Cs2Rb2PtO4 (C2/m) by r2SCAN shifted to the HSE06 gap => n_∞ 2.03, ε_∞ 4.13, index of refraction n for 589 nm light 2.05, long-wavelength refractive-index anisotropy 0.372, Δn at 589 nm 0.589, direct absorption edge (α = 1 μm⁻¹) 1.48 eV
YAl5 (P6_322) by r²SCAN => R(450 nm) 73 %, R(550 nm) 74 %, R(633 nm) 74 %, R(650 nm) 75 %